{"compound": "HgZnSSe", "space_group": "P3m1", "system": "-3.6% biaxial strain in the (10-10) plane", "method": "Stillinger-Weber (force field)", "E_strained − E_unstrained [meV atom⁻¹]": 21.69, "mean in-plane stress (negative in compression) [GPa]": -4.082}
{"compound": "cubic BaZrO3", "space_group": "Pm-3m", "system": "+0.8% biaxial strain in the (110) plane", "method": "PW91", "E_strained − E_unstrained [meV atom⁻¹]": 1.678, "mean in-plane stress (negative in compression) [GPa]": 2.333}
{"compound": "WMo3S6Se2", "space_group": "Cm", "system": "+4.5% biaxial strain in the (100) plane, other dimensions held", "method": "r2SCAN+D3(BJ)", "E_strained − E_unstrained [meV atom⁻¹]": 59.39, "mean in-plane stress (negative in compression) [GPa]": 10.64}
{"compound": "10H-SiC", "space_group": "P3m1", "system": "+1% uniaxial strain along [1-100]", "method": "Tersoff (force field)", "E_strained − E_unstrained [meV atom⁻¹]": 1.413, "applied uniaxial stress (σ > 0 for tension) [GPa]": 4.611}
{"compound": "SnSi4C", "space_group": "Cm", "system": "-1.5% biaxial strain in the (010) plane", "method": "PBE", "E_strained − E_unstrained [meV atom⁻¹]": 5.393, "mean in-plane stress (negative in compression) [GPa]": -2.957}
{"compound": "HfZrN2", "space_group": "P-6m2", "system": "+1.6% biaxial strain in the (0001) plane", "method": "PET-OMAD-S (machine-learned potential)", "E_strained − E_unstrained [meV atom⁻¹]": 9.595, "mean in-plane stress (negative in compression) [GPa]": 8.233}
{"compound": "inverse spinel Mg2SnO4", "space_group": "Imma", "system": "+4.5% shear strain between [010] and [001]", "method": "PBE", "E_strained − E_unstrained [meV atom⁻¹]": 7.154, "tangential stress [GPa]": 4.262}
{"compound": "NaNbCl6", "system": "two-dimensional (2D) nanosheet, +3% biaxial strain in its plane", "method": "PBEsol", "remark": "doubtful", "E_strained − E_unstrained [meV atom⁻¹]": 1.829}
{"compound": "SrCa2F6", "space_group": "I4/mmm", "system": "-1% biaxial strain in the (001) plane", "method": "PET-MAD-S 1.6 (machine-learned potential)", "E_strained − E_unstrained [meV atom⁻¹]": 1.472, "mean in-plane stress (negative in compression) [GPa]": -1.635}
{"compound": "K2SnCl6", "space_group": "P21/c", "system": "+1.6% biaxial strain in the (010) plane", "method": "PBEsol", "E_strained − E_unstrained [meV atom⁻¹]": 0.542, "mean in-plane stress (negative in compression) [GPa]": 0.246}
{"compound": "ScSi2NbO8", "space_group": "I-4m2", "system": "+1.2% biaxial strain in the (001) plane", "method": "PBE", "E_strained − E_unstrained [meV atom⁻¹]": 3.037, "mean in-plane stress (negative in compression) [GPa]": 3.909}
{"compound": "YLuO3", "space_group": "P3m1", "system": "+1.5% biaxial strain in the (0001) plane", "method": "CHGNet 0.3.0 (machine-learned potential)", "E_strained − E_unstrained [meV atom⁻¹]": 4.417, "mean in-plane stress (negative in compression) [GPa]": 3.430}
{"compound": "delta2-MoN", "system": "+3% uniaxial strain along [11-20], other dimensions held", "method": "PBEsol", "remark": "doubtful", "E_strained − E_unstrained [meV atom⁻¹]": 15.55}
{"compound": "CdZnSn2O6", "space_group": "R3", "system": "+1.5% shear strain between [11-20] and [0001]", "method": "MACE-MPA-0 (machine-learned potential)", "E_strained − E_unstrained [meV atom⁻¹]": 0.158, "tangential stress [GPa]": 0.265}
{"compound": "BaCd2P2", "space_group": "P-3m1", "system": "-2.4% biaxial strain in the (0001) plane", "method": "CHGNet 0.3.0 (machine-learned potential)", "E_strained − E_unstrained [meV atom⁻¹]": 5.447, "mean in-plane stress (negative in compression) [GPa]": -1.532}
{"compound": "MnO2", "space_group": "P42nm", "system": "+3% biaxial strain in the (001) plane", "method": "PET-OMat-S (machine-learned potential)", "E_strained − E_unstrained [meV atom⁻¹]": 16.89, "mean in-plane stress (negative in compression) [GPa]": 8.592}
{"compound": "SrHF", "space_group": "F-43m", "system": "-0.75% biaxial strain in the (001) plane", "method": "PBEsol", "E_strained − E_unstrained [meV atom⁻¹]": 0.795, "mean in-plane stress (negative in compression) [GPa]": -0.822}
{"compound": "AgAlSSe", "space_group": "R3m", "system": "+1.5% biaxial strain in the (0001) plane", "method": "revPBE+D3(BJ)", "E_strained − E_unstrained [meV atom⁻¹]": 1.875, "mean in-plane stress (negative in compression) [GPa]": 0.904}
{"compound": "Sr4PtO6", "space_group": "R-3c", "system": "-2% uniaxial strain along [1-100]", "method": "PBEsol", "E_strained − E_unstrained [meV atom⁻¹]": 2.403, "applied uniaxial stress (σ > 0 for tension) [GPa]": -2.507}
{"compound": "Y3InN4", "space_group": "R-3m", "system": "-2.4% uniaxial strain along [0001]", "method": "LDA", "E_strained − E_unstrained [meV atom⁻¹]": 7.556, "applied uniaxial stress (σ > 0 for tension) [GPa]": -6.894}
{"compound": "NbIrGe", "space_group": "Pnma", "system": "+1.5% biaxial strain in the (001) plane, other dimensions held", "method": "MACE-MPA-0 (machine-learned potential)", "E_strained − E_unstrained [meV atom⁻¹]": 10.03, "mean in-plane stress (negative in compression) [GPa]": 6.471}
{"compound": "TaGeSi", "space_group": "P3_212", "system": "+2% biaxial strain in the (11-20) plane, other dimensions held", "method": "MACE-MPA-0 (machine-learned potential)", "E_strained − E_unstrained [meV atom⁻¹]": 18.51, "mean in-plane stress (negative in compression) [GPa]": 9.139}
{"compound": "rutile GeO2", "space_group": "P4_2/mnm", "system": "+1.6% biaxial strain in the (001) plane, other dimensions held", "method": "rigid-ion Morse (force field)", "E_strained − E_unstrained [meV atom⁻¹]": 8.635, "mean in-plane stress (negative in compression) [GPa]": 8.737}
{"compound": "CdZn3Te4", "space_group": "P3m1", "system": "-1.2% biaxial strain in the (0001) plane", "method": "bond-order (force field)", "E_strained − E_unstrained [meV atom⁻¹]": 2.168, "mean in-plane stress (negative in compression) [GPa]": -1.034}
{"compound": "TaNbB2", "space_group": "Amm2", "system": "+2.25% shear strain between [001] and [100]", "method": "PET-OMAD-S (machine-learned potential)", "E_strained − E_unstrained [meV atom⁻¹]": 3.049, "tangential stress [GPa]": 3.877}
{"compound": "WTi3C4", "space_group": "R-3m", "system": "+1% biaxial strain in the (0001) plane", "method": "PET-OMat-S (machine-learned potential)", "E_strained − E_unstrained [meV atom⁻¹]": 3.519, "mean in-plane stress (negative in compression) [GPa]": 5.464}
{"compound": "Hg3ZnTe4", "space_group": "P-4m2", "system": "+2.4% biaxial strain in the (001) plane", "method": "AM05", "E_strained − E_unstrained [meV atom⁻¹]": 5.002, "mean in-plane stress (negative in compression) [GPa]": 0.949}
{"compound": "Ta6CN2", "space_group": "P312", "system": "+0.8% biaxial strain in the (10-10) plane", "method": "PET-OMAD-S (machine-learned potential)", "E_strained − E_unstrained [meV atom⁻¹]": 2.560, "mean in-plane stress (negative in compression) [GPa]": 3.702}
{"compound": "HgGa2S4", "space_group": "Ama2", "system": "+1.2% biaxial strain in the (001) plane", "method": "r2SCAN", "E_strained − E_unstrained [meV atom⁻¹]": 0.802, "mean in-plane stress (negative in compression) [GPa]": 0.520}
{"compound": "HfGeZr2O8", "space_group": "P1", "system": "-0.75% uniaxial strain along [100]", "method": "PBE", "E_strained − E_unstrained [meV atom⁻¹]": 0.462, "applied uniaxial stress (σ > 0 for tension) [GPa]": -1.562}
{"compound": "In3Al2P5", "space_group": "I-4m2", "system": "+2% biaxial strain in the (001) plane, other dimensions held", "method": "GFN1-xTB (tight binding)", "E_strained − E_unstrained [meV atom⁻¹]": 8.909, "mean in-plane stress (negative in compression) [GPa]": 2.795}
{"compound": "KBiZr2O6", "space_group": "Pmm2", "system": "+2.4% uniaxial strain along [010]", "method": "PBE", "E_strained − E_unstrained [meV atom⁻¹]": 3.793, "applied uniaxial stress (σ > 0 for tension) [GPa]": 3.475}